excess Mo atom in non-crystalline MgSiO3, charge +4, Fermi level at mid-gap, mean over cells' lowest sites by PBEsol on r2SCAN geometries (remark: not checked against measurements; a learned potential made the glass) -> solution energy relative to bulk Mo 4.66 eV, solution energy referenced to the isolated Mo atom -2.46 eV
Pd2Si (dipalladium silicide) in P-62m, Fe_Pd center, the lowest of the inequivalent sites, rich limits set by the pure elements or spontaneous vacancies, ignoring other compounds by PBEsol on r2SCAN geometries (remark: not checked against measurements) -> solution energy of Fe under Pd-rich conditions, relative to bulk Fe 1.48 eV, solution energy of Fe under Si-rich conditions, relative to bulk Fe 0.33 eV
CuAl2 (copper dialuminide) in I4/mcm, Nb_Cu center by PBEsol on r2SCAN geometries (remark: not checked against measurements) -> Nb impurity formation energy, referenced to bulk Nb and bulk Cu 1.85 eV
Ni2Si in Pnma, W on Si's site by PBEsol on r2SCAN geometries (remark: not checked against measurements) -> W impurity formation energy, referenced to bulk W and bulk Si 3.00 eV
AlMo3 in Pm-3n, Na_Al center, rich limits set by the pure elements or spontaneous vacancies, ignoring other compounds by optB86b-vdW on r2SCAN geometries (remark: not checked against measurements) -> solution energy of Na under Mo-rich conditions, relative to bulk Na 3.52 eV, solution energy of Na under Al-rich conditions, relative to bulk Na 4.43 eV
Al3Sc (scandium trialuminide) in Pm-3m, bromine trapped by the aluminum vacancy, Br next to 4 Sc and 8 Al, including the vacancy's formation, Br taken from Br2 gas, removed Al referred to the pure element by r2SCAN+rVV10 on rescaled r2SCAN geometries (remark: not checked against measurements) -> solution energy E_sol excluding zero-point energy 1.90 eV, ZPE-corrected solution energy (ZPE from r2SCAN) 1.91 eV
AlTi2N in P63/mmc, Be_Al center by PBEsol on r2SCAN geometries (remark: not checked against measurements) -> Be impurity formation energy, referenced to bulk Be and bulk Al 1.25 eV
excess Rh atom in non-crystalline As2Se3, charge +1, Fermi level at mid-gap, mean over cells' lowest sites by PBEsol on r2SCAN geometries (remark: not checked against measurements; a learned potential made the glass; the guest binds to a flaw of the glass in some cells) -> solution energy relative to bulk Rh -0.53 eV, solution energy referenced to the isolated Rh atom -7.20 eV
MoC (molybdenum monocarbide) in P-6m2, Ti_Mo center, rich limits set by the pure elements or spontaneous vacancies, ignoring other compounds by r2SCAN meta-GGA (remark: not checked against measurements) -> solution energy of Ti under Mo-rich conditions, relative to bulk Ti -0.03 eV, solution energy of Ti under C-rich conditions, relative to bulk Ti -0.46 eV
ZrN (zirconium(III) nitride) in Fm-3m, Re_i center by RPBE on r2SCAN geometries (remark: not checked against measurements) -> solution energy of Re relative to bulk Re 9.68 eV
AlIr in Pm-3m, Ar_i center, most stable site, Ar next to 4 Al and 2 Ir, Ar taken from Ar gas by RPBE on rescaled r2SCAN geometries (remark: not checked against measurements; the real crystal is probably full of vacancies, unlike this ideal one; the small cell strains the interstitial, raising its energy) -> solution energy E_sol excluding zero-point energy 14.31 eV, ZPE-corrected solution energy (ZPE from r2SCAN) 14.38 eV
an extra La atom in densified amorphous SiO2, charge +3, Fermi level at mid-gap, mean over cells' lowest sites by HSE06 on r2SCAN geometries (remark: not checked against measurements; the glass is a bond-switching model) -> solution energy referenced to the isolated La atom -5.19 eV
HfB2 (hafnium diboride) in P6/mmm, W_Hf center by PBEsol on r2SCAN geometries (remark: not checked against measurements; may not be converged with the cell's size) -> W impurity formation energy, referenced to bulk W and bulk Hf 2.73 eV
RhAl in Pm-3m, Re on Rh's site by PBEsol on r2SCAN geometries (remark: not checked against measurements) -> Re impurity formation energy, referenced to bulk Re and bulk Rh 1.81 eV
orthorhombic titanium disilicide in Cmcm, no. 63, substitutional potassium on the titanium site, Δμi ≤ 0 and vacancy E_f ≥ 0 as the only bounds on the rich limits, no limits from other compounds by r2SCAN meta-GGA (remark: not checked against measurements) -> solution energy of K under Ti-rich conditions, relative to bulk K 6.08 eV, solution energy of K under Si-rich conditions, relative to bulk K 4.67 eV
hexagonal pentatitanium trisilicide in P63/mcm, no. 193, substitutional potassium on the titanium site, most favorable crystallographically distinct site by RPBE on r2SCAN geometries (remark: not checked against measurements) -> K impurity formation energy, referenced to bulk K and bulk Ti 5.25 eV
Ta2C (ditantalum carbide) in P-3m1, Zn_i center by PBEsol on r2SCAN geometries (remark: not checked against measurements) -> solution energy of Zn relative to bulk Zn 4.48 eV
AlTi2C in P63/mmc, fluorine trapped by the carbon vacancy, F next to 6 Ti, including the vacancy's formation, F taken from F2 gas, removed C referred to the pure element by r2SCAN meta-GGA (remark: not checked against measurements) -> solution energy E_sol excluding zero-point energy -1.26 eV, solution energy E_sol including zero-point energy -1.23 eV
PtAl2 in Fm-3m, V on Al's site by PBEsol on r2SCAN geometries (remark: not checked against measurements) -> V impurity formation energy, referenced to bulk V and bulk Al 1.67 eV
IrO2 (iridium(IV) oxide) in P42/mnm, Pd_O center by r2SCAN meta-GGA (remark: not checked against measurements) -> Pd impurity formation energy, referenced to bulk Pd and O2 6.28 eV
ZrC (zirconium(IV) carbide) in Fm-3m, Na_Zr center by RPBE on r2SCAN geometries (remark: not checked against measurements) -> Na impurity formation energy, referenced to bulk Na and bulk Zr 6.94 eV
excess Ir atom in non-crystalline Si2N2O, charge -1, Fermi level at mid-gap, mean over cells' lowest sites by DD-PBE0 on r2SCAN geometries (remark: not checked against measurements; a learned potential made the glass; the guest binds to a flaw of the glass in some cells) -> solution energy referenced to the isolated Ir atom -4.19 eV
NbSi2 (niobium disilicide) in P6222, Cd_Si center, rich limits set by the pure elements or spontaneous vacancies, ignoring other compounds by r2SCAN meta-GGA (remark: not checked against measurements) -> solution energy of Cd under Nb-rich conditions, relative to bulk Cd 1.37 eV, solution energy of Cd under Si-rich conditions, relative to bulk Cd 2.18 eV
Mo3Si (trimolybdenum silicide) in Pm-3n, Rh_i center by optB86b-vdW on r2SCAN geometries (remark: not checked against measurements) -> solution energy of Rh relative to bulk Rh 5.71 eV
excess Re atom in non-crystalline Ru72B28, relaxed from the largest voids, mean over sites by RPBE on r2SCAN geometries (remark: not checked against measurements; a learned potential made the glass) -> solution energy relative to bulk Re 0.89 eV, solution energy at the saddle point of the lowest-barrier hop, relative to bulk Re 2.60 eV
NbB2 (niobium diboride) in P6/mmm, Ti_i center by RPBE on r2SCAN geometries (remark: not checked against measurements; it pushes an atom of B off its site) -> solution energy of Ti relative to bulk Ti 9.08 eV
Cu in Fm-3m, Sc on Cu's site by r2SCAN meta-GGA (remark: not checked against measurements) -> solution energy of Sc relative to bulk Sc -0.18 eV
added nickel atom in amorphous SiO2 of low density, charge -1, Fermi level at mid-gap, mean over cells' lowest sites by PBEsol on r2SCAN geometries (remark: not checked against measurements; the glass is a bond-switching model) -> solution energy relative to bulk Ni 5.03 eV, solution energy referenced to the isolated Ni atom -0.43 eV
NiAl (nickel monoaluminide) in Pm-3m, Sb_Al center by RPBE on r2SCAN geometries (remark: not checked against measurements) -> Sb impurity formation energy, referenced to bulk Sb and bulk Al 2.01 eV
excess K atom in non-crystalline TiB2, relaxed from the largest voids, mean over sites by RPBE on r2SCAN geometries (remark: not checked against measurements; a learned potential made the glass; the glass settled further at some sites; an estimate, as the glass settled further at some sites) -> solution energy relative to bulk K 3.50 eV
TaC in Fm-3m, P trapped at a vacancy of Ta, P next to 3 C, including the vacancy's formation, P taken from P2 gas, removed Ta referred to the pure element by RPBE on rescaled r2SCAN geometries (remark: not checked against measurements) -> solution energy E_sol excluding zero-point energy 3.73 eV, ZPE-corrected solution energy (ZPE from r2SCAN) 3.77 eV
TiC (titanium(IV) carbide) in Fm-3m, Bi_Ti center by RPBE on r2SCAN geometries (remark: not checked against measurements) -> Bi impurity formation energy, referenced to bulk Bi and bulk Ti 9.34 eV